Calculations on YScAlN₃ (space group P3m1, no. 156) with DFT-PBEsol yield a modulus of rigidity (Hill average) of 122.8 GPa, an isotropic Young's modulus in the Voigt–Reuss–Hill (VRH) scheme of 306.5 GPa, an elastic tensor component C11 of 371.9 GPa, an elastic tensor component C12 of 131.2 GPa and an elastic tensor component C13 of 98.01 GPa.